Calculated properties

HSE06 gives tetragonal Ni2RhAl [P4/mmm] (on the lattice of Pt2RhAl) a density of electronic states g(E) within roughly 0.2 eV on either side of the Fermi level of 0.457 states/eV per atom, an electron spin polarization in an energy window around E_F of -52.08 % and a largest on-site spin moment of 0.879 μB.